DFT results

r2SCAN gives VNiSb (space group P4/nmm, no. 129) (remark: With all its spins parallel, the crystal lies 131 meV per spin above this order in r2SCAN, which is far less than in the model. So its spins don't follow the model, and none of these values can be relied on) an average spin moment per V atom including induced moments of 1.7 Bohr magnetons.
HSE06 gives kesterite Ag2ZnSiSe4 a calculated min. direct gap of 1.98 eV and a calculated energy gap including spin-orbit interaction of 1.93 eV.